triclinic Ni2V4O13 in P-1
functional: r2SCAN+U
remark: the magnetic order is undecided
largest site-resolved magnetic moment: 1.13 Bohr magnetons
saturation magnetization: 0.09 T
energy by which FM order is favored over the best competing order: 0.1 meV per magnetic atom

ScCoGa in Pnma
functional: DFT (r2SCAN)
largest site-resolved magnetic moment: 0.92 Bohr magnetons
saturation magnetization: 0.00 T
abs(P(E_F)): 0.0 %
energy by which FM order is favored over the best competing order: -17 meV per magnetic atom

monoclinic SrNiSi2O6 in C2/c
functional: r2SCAN+U
largest site-resolved magnetic moment: 1.73 Bohr magnetons
saturation magnetization: 0.00 T
energy by which FM order is favored over the best competing order: -2 meV per magnetic atom

hexagonal Mn3Ru3BAs2 in P-6
functional: DFT (r2SCAN)
remark: the magnetic order is undecided
largest site-resolved magnetic moment: 3.67 Bohr magnetons
saturation magnetization: 1.21 T
abs(P(E_F)): 40 %
energy by which FM order is favored over the best competing order: 3 meV per magnetic atom

B2 GdAu
functional: DFT (PBE)
largest site-resolved magnetic moment: 6.99 Bohr magnetons
saturation magnetization: 0.00 T
abs(P(E_F)): 0.0 %
energy by which FM order is favored over the best competing order: -11 meV per magnetic atom

cubic Os2CrGe in Fm-3m
functional: DFT (r2SCAN)
largest site-resolved magnetic moment: 2.20 Bohr magnetons
saturation magnetization: 0.00 T
abs(P(E_F)): 0.0 %
energy by which FM order is favored over the best competing order: -56 meV per magnetic atom

rhombohedral Na7CuF9 in R3m
functional: DFT (r2SCAN)
largest site-resolved magnetic moment: 0.74 Bohr magnetons
saturation magnetization: 0.00 T
energy by which FM order is favored over the best competing order: -2 meV per magnetic atom

hexagonal Zr2FeH3 in P6_3/mmc
functional: DFT (r2SCAN)
largest site-resolved magnetic moment: 2.38 Bohr magnetons
saturation magnetization: 0.22 T
abs(P(E_F)): 15 %
energy by which FM order is favored over the best competing order: 35.3 meV per magnetic atom

cubic Co6NiRh in Fm-3m
functional: DFT (r2SCAN)
largest site-resolved magnetic moment: 2.05 Bohr magnetons
saturation magnetization: 1.68 T
abs(P(E_F)): 55 %
energy by which FM order is favored over the best competing order: 124 meV per magnetic atom

monoclinic Mn2ZnAs2 in Cm
functional: r2SCAN+rVV10
largest site-resolved magnetic moment: 4.17 Bohr magnetons
saturation magnetization: 0.00 T
energy by which FM order is favored over the best competing order: -230 meV per magnetic atom

orthorhombic KFe2AsS2 in Cmcm
functional: DFT (r2SCAN)
largest site-resolved magnetic moment: 2.94 Bohr magnetons
saturation magnetization: 0.00 T
energy by which FM order is favored over the best competing order: -472 meV per magnetic atom

cubic Gd4Ni3 in I-43d
functional: DFT (PBE)
largest site-resolved magnetic moment: 6.93 Bohr magnetons
saturation magnetization: 0.00 T
abs(P(E_F)): 0.0 %
energy by which FM order is favored over the best competing order: -16 meV per magnetic atom

CrN in P-6m2
functional: DFT (r2SCAN)
largest site-resolved magnetic moment: 1.79 Bohr magnetons
saturation magnetization: 0.00 T
abs(P(E_F)): 0.0 %
energy by which FM order is favored over the best competing order: -77.6 meV per magnetic atom
measured: CrN (phase not stated): ordered moment 2.36 μB (for Cr, 4.2 K, low-temperature distorted phase, neutron diffraction)

LaMnRhGe2 in I-4m2
functional: DFT (r2SCAN)
largest site-resolved magnetic moment: 3.63 Bohr magnetons
saturation magnetization: 0.00 T
abs(P(E_F)): 0.0 %
energy by which FM order is favored over the best competing order: -74 meV per magnetic atom

monoclinic KLiFeS2 in Cm
functional: DFT (r2SCAN)
largest site-resolved magnetic moment: 3.30 Bohr magnetons
saturation magnetization: 0.00 T
energy by which FM order is favored over the best competing order: -43 meV per magnetic atom

Li4FePd5 in P4/mmm
functional: DFT (r2SCAN)
largest site-resolved magnetic moment: 3.41 Bohr magnetons
saturation magnetization: 0.00 T
abs(P(E_F)): 0.0 %
energy by which FM order is favored over the best competing order: -12 meV per magnetic atom